Simulation summary

Within CCSD(T)//ωB97X-D3(BJ), the gas-phase EI fragmentation pathway Si(SiH$_3$)F + e⁻ → [SiF]⁺ + SiH$_3$ + 2e⁻ (remark: not checked against measurements) is found to have a thermochemical threshold E$_{th}$(0 K) of 9.75 eV.

Within ωB97M-V//ωB97X-D3(BJ), the gas-phase dissociative electron attachment e⁻ + NbOBr3 → NbOBr2 + Br⁻ (remark: not checked against measurements) is found to have a thermochemical threshold E$_{th}$(0 K) of 0.39 eV.